First-principles data

Within r²SCAN, Zn4InScO7 [P63/mmc] (+1% biaxial strain in the (0001) plane) is found to have an out-of-plane strain ε⊥ for the (0001) orientation of -0.772 %.
Within GGA-PBEsol, orthorhombic CuCo2Ni [#25] (shear strain of +1.12% between the [100] and [001] directions) is found to have a mean density of states in a window of roughly ±0.2 eV centred on EF of 1.093 states/eV per atom, an average Fermi velocity of 2.524 10⁵ m/s, a spin polarization near the Fermi level of -71.00 % and a highest spin moment of any atom of 1.675 Bohr magnetons.
Within SevenNet-l3i5 (machine-learned potential), In2GaAl3N3As3 [Cm] is found to have an atomic volume of 18.6 Å³/atom.
Within PET-OMAD-S (machine-learned potential), CsKMgTe2 [P-4m2] (remark: without LO-TO splitting) is found to have a highest optical phonon frequency at Γ of 229 1/cm.
tetragonal TlAlAs2 [#123] (4.5 GPa) was studied in PBE+D3(BJ) (remark: doubtful), where its mean density of states in a window of roughly ±0.2 eV centred on EF equals 0.354 states/eV per atom.
Within PET-MAD-S 1.6 (machine-learned potential), tetragonal Ba2ZrSnO6 [#123] is found to have an atomic volume of 14.5 Å³/atom.
Within PET-OMat-S (machine-learned potential), monoclinic Cs4P2S5 [#8] is found to have an E_form of -0.90 eV atom⁻¹.
monoclinic AlB2N3 [#8] (shear strain of +2.4% between the [010] and [100] directions) was studied in rev-vdW-DF2, where its calculated minimum direct band gap equals 3.277 eV.